Simulation summary

crystal; symmetry; theory; remark; result
Cs2TlTaSe4; I-42m; GGA-PBEsol; -; "elastic constant C11 34.75 GPa; elastic constant C12 4.78 GPa; elastic constant C13 3.91 GPa; elastic constant C33 52.38 GPa; elastic constant C44 -0.21 GPa"
RhPt2Zn3; P4/mmm; MACE-MPA-0 (machine-learned potential); -; "elastic constant C11 165.3 GPa; elastic constant C12 173.2 GPa; elastic constant C13 154.5 GPa; elastic constant C33 214.8 GPa; elastic constant C44 85.63 GPa"
Al1 Mo1 Ni1 Ru1; F4̄3m, no. 216; GGA-PBEsol; doubtful: the cell is unstable against strain in DFT; "elastic constant C11 203.9 GPa; elastic constant C12 250.9 GPa; elastic constant C44 96.36 GPa"
As2 Ca1 Li2; P3̄m1, no. 164; GGA-PBEsol; doubtful: the cell is unstable against strain in DFT; "elastic constant C11 22.30 GPa; elastic constant C12 58.24 GPa; elastic constant C13 27.41 GPa; elastic constant C33 87.62 GPa; elastic constant C44 35.96 GPa"
Ag1 F6 K2 Na1; Fm3̄m, no. 225; GGA-PBEsol; doubtful: the cell is unstable against strain in DFT; "elastic constant C11 -16.46 GPa; elastic constant C12 71.09 GPa; elastic constant C44 12.03 GPa"
La6Zr3O2; I4/mmm; MACE-MPA-0 (machine-learned potential); -; "elastic constant C11 50.66 GPa; elastic constant C12 43.08 GPa; elastic constant C13 33.35 GPa; elastic constant C33 58.95 GPa; elastic constant C44 -1.28 GPa"
Cu1 In1 Pt2; Fm3̄m, no. 225; PET-MAD-S 1.6 (machine-learned potential); doubtful: the cell is unstable against strain in DFT; "elastic constant C11 102.5 GPa; elastic constant C12 189.1 GPa; elastic constant C44 71.09 GPa"
ScNb2Zn; P4/mmm; GGA-PBEsol; doubtful: the cell is unstable against strain in DFT; "elastic constant C11 133.2 GPa; elastic constant C12 153.6 GPa; elastic constant C13 105.8 GPa; elastic constant C33 146.2 GPa; elastic constant C44 70.26 GPa"
Mg2 O5 Sn1 Zn2; R3m, no. 160; MACE-MPA-0 (machine-learned potential); -; "elastic constant C11 110.9 GPa; elastic constant C12 116.0 GPa; elastic constant C13 49.07 GPa; elastic constant C33 199.2 GPa; elastic constant C44 -67.04 GPa"
KrCl2; P42/mnm; BEEF-vdW; -; "elastic constant C11 3.89 GPa; elastic constant C12 5.01 GPa; elastic constant C13 -0.35 GPa; elastic constant C33 9.42 GPa; elastic constant C44 -0.43 GPa"
In1 La1 N4 Sc2; I4/mmm, no. 139; PET-OMAD-S (machine-learned potential); doubtful: the cell is unstable against strain in DFT; "elastic constant C11 248.2 GPa; elastic constant C12 114.2 GPa; elastic constant C13 136.6 GPa; elastic constant C33 321.6 GPa; elastic constant C44 -80.70 GPa"
ordered AlW₀.₅Mo₀.₅; Fm3̄m, no. 225; PET-MAD-S 1.6 (machine-learned potential); doubtful: the cell is unstable against strain in DFT; "elastic constant C11 61.23 GPa; elastic constant C12 249.7 GPa; elastic constant C44 134.0 GPa"